At the GGA-PBEsol level, a (041) slab of In2CuCa in Cmcm shows a surface energy of 0.85 J m⁻². At the the study of doping limits (r2SCAN, against HSE06's band edges) level, BaZn2As2 in P-3m1 shows a lowest Fermi level attainable by p-type doping, referenced to the VBM of -0.72 eV, an n-type doping limit below the conduction band minimum of -0.18 eV and a doping limit (lesser of n-type and p-type) of -0.72 eV. According to r2SCAN+U, Nb2Cu3O8 in P-1 has an E_f of -1.98 eV atom⁻¹. According to r²SCAN, a (001) slab of In3AuZr4 in P4/mmm has a surface energy of 1.86 J m⁻². According to DFT-LDA, a neutral missing Ca atom in Pd2CaNaSi in C2 has a net magnetic moment of the vacancy supercell relative to the pristine supercell of 0.00 μ_B. According to r2SCAN+rVV10, a (001) slab of IrIn31Te16Se32 in Cm has a surface energy of 0.46 J m⁻². At the r²SCAN level, Pt4Mg3Li in P4/mmm shows a shear modulus of 58 GPa and a modulus of elasticity in tension of 152 GPa. At the r2SCAN+rVV10 level, interstitial Ag in Cd2ZnSe2S in Cmc21 (remark: may include the filling of a band) shows a binding energy of an extra silver atom to the host lattice of -2.12 eV. At the r²SCAN level, Si at an interstitial site in NbGeSb in P4/nmm shows a binding energy of an extra silicon atom to the host lattice of -4.57 eV, an effective volume of one added silicon atom of 20.4 Å3 and a difference in total cell magnetic moment (with minus without one interstitial Si atom) of 0.00 μ_B. According to HSE, SrGeSe2 in Pmc21 has a calculated smallest direct band-gap energy Eg,dir of 1.22 eV and a calculated E_gap with SO coupling of 1.10 eV. According to r²SCAN, ScRh4Cd3 in I4/mmm has a bulk elastic modulus of 154 GPa. At the r²SCAN level, a (100) slab of InY2 in P63/mmc shows a surface energy of 0.95 J m⁻². According to GGA-PBEsol, a (011) slab of Ta2HfC2 in Immm has a surface energy of 2.91 J m⁻². At the r²SCAN level, the (10-1) surface of TiMn8Ni9Al18 in C2/m shows a work function of 4.50 eV. At the r²SCAN level, In3Ni2Sc3 in P-62m shows an E_f of -0.53 eV atom⁻¹. At the r2SCAN+rVV10 level, TiZr3O8 in I-42m shows a mean atomic volume of 11.0 Å3/atom. At the r²SCAN level, TaON in C2/m shows an E_f of -2.14 eV atom⁻¹. According to the study of doping limits (r2SCAN+rVV10, against HSE06's band edges), GaSe2 in P-1 has an n-type doping limit below the conduction band minimum of 0.89 eV. At the r²SCAN level, SnTiSc in P4/nmm shows a shear modulus of 42 GPa and a modulus of elasticity in tension of 108 GPa. At the r²SCAN level, SnAgSr in Pnma shows a mean atomic volume of 27.2 Å3/atom. At the r2SCANh level, Al24Sc7BiN32 in Cmm2 shows a calculated E_gap with SO coupling of 1.39 eV, a mass density of 3.65 g cm⁻³ and a ΔE vs. competing phases of 258 meV/atom. According to r²SCAN, Tm3Ni6Si2 in Im-3m (remark: 4f levels left out) has a calculated E_gap of 0.00 eV. At the r2SCANh level, Sn4Ca23NaO32 in Cmmm shows a calculated E_gap of 0.00 eV. According to r2SCAN+rVV10, a (100) slab of SnSi15F64 in P-43m has a surface energy of 0.12 J m⁻².